## Fe6SiGe2 (10-10) in P-62m, 5.6 Å thick
HSEsol results
remark: doubtful: it includes the strain energy of another functional's geometry
surface energy: 1.59 J/m^2

## MgZn3Se3Te in Amm2, neutral Mg monovacancy (V_Mg), cell size N_atoms = 32
HSE06 results
calculated widest gap in the density of states around EF: 2.266 eV
calculated energy of the lowest unoccupied state relative to the highest occupied state: 0.000 eV

## Au3Cu2 intermetallic in C2/m, (001) facet, 8.9 Å thick
HSE06 results
calculated band-gap energy: 0.00 eV

## Tl4ZrS4 (thallium zirconium sulfide) in C2/m, Cs at the Tl position (Cs_Tl) (4-fold site), sublattice concentration 1/12
r2SCAN+rVV10 results
a-axis lattice constant: 14.11 Å
unit-cell edge length b: 3.852 Å
c-axis lattice parameter: 10.64 Å
mean dopant–neighbour distance over the 4 closest atoms: 3.306 Å
ΔV/V (per-atom volumes): 3.164 %

## UCuBi2 intermetallic in P4/nmm, (100) facet, 6.8 Å thick
PBEsol results
remark: not the ground state
surface energy: 0.94 J/m^2

## SrMgAg2Zn2 intermetallic in P-3m1
HSE06 results
remark: doubtful: it includes the strain energy of another functional's geometry
formation energy from the elements: -0.21 eV per atom

## TlCdBr3 (thallium cadmium bromide) in Pnma, (010) facet, 6.1 Å thick
r2SCAN results
electron affinity: 3.22 eV

## CaIn2SnTe4 (calcium indium tin telluride) in P2/m
LDA results
near-Fermi-level density of states (DOS, window half-width ≈ 0.4 eV): 0.457 states/eV per atom

## La4H11F in Cm
LDA results
remark: doubtful: it includes the strain energy of another functional's geometry
ΔE_mix vs. P63/mmc LaF3 and P63/mmc LaH3: 7.921 meV per atom

## Y2IrIn in P4/mmm, (110) surface, 12.1 Å film
BEEF-vdW results
remark: doubtful
near-Fermi-level density of states (DOS, window half-width ≈ 0.2 eV): 0.641 states/eV per atom

## Ca2Pd4Ga3Si (calcium palladium gallium silicide) in P-4m2
PBEsol results
near-Fermi-level density of states (DOS, window half-width ≈ 0.4 eV): 0.448 states/eV per atom

## Zr2TiS4Se2 in Cm
r2SCAN+D3(BJ) results
remark: doubtful
effective mass of electrons: 0.73 m₀

## V4InC2Sb in P-6m2, Zr at the vanadium position (Zr_V) (site 2 of 2), sublattice concentration 1/16
r2SCAN-L results
remark: doubtful: it includes the strain energy of another functional's geometry
energy of substitution: -0.47 eV

## CaZn3RuO6 (calcium zinc ruthenium oxide) in R-3c
PBEsol results
remark: doubtful
near-Fermi-level density of states (DOS, window half-width ≈ 0.4 eV): 0.287 states/eV per atom

## PtNi3 intermetallic in R-3m, (11-20) facet, 3.9 Å thick
r2SCAN results
net magnetic moment μ: 0.79 μ_B/atom

## MnZn2O3 (manganese zinc oxide) in Cc, F at the O position (F_O) (site 1 of 3), sublattice concentration 1/18
r2SCAN results
energy of substitution: 0.19 eV